Simulation summary

Q: What does r²SCAN give for CdWN2 (P6_3/mmc)?
A: The density ρ is 11.89 g/cm^3, the energy relative to competing phases is 171 meV per atom, the cohesive energy of the solid is 4.84 eV per atom and the N(E_F) is 0.10 per eV per atom.

Task: estimate the r²SCAN result for Sc3Sb2Se (C2/m).
Answer: density ρ 5.33 g/cm^3, energy relative to competing phases 20 meV per atom, cohesive energy of the solid 4.62 eV per atom and N(E_F) 0.36 per eV per atom